DFT results

Formula  Space group  Functional  Enthalpy of formation [eV per atom]  experimental value
tetragonal Cs2PdSe8  I41/acd, no. 142  PBE  -0.52  -
Mg2Si  Fm-3m  HSEsol  -0.19  formation enthalpy = -63.59 kJ/mol (cubic)
orthorhombic cesium thiocyanate (CsSCN)  Pnma, no. 62  r2SCAN0  -0.55  formation enthalpy = -50 kcal/mol (298 K, thiocyanate)
LiSAF (LiSAF)  -  HSE06+D3  -3.78  -